Computed values

With GGA-PBEsol, we obtain for MnSrBa2S4O2 in I4/mmm (remark: doubtful: the cell and its end members may not have kept one structure) a mixing energy relative to Ba2SrMnO6 and Ba2SrMnS6 in the Fm-3m structure of 8.953 meV per atom.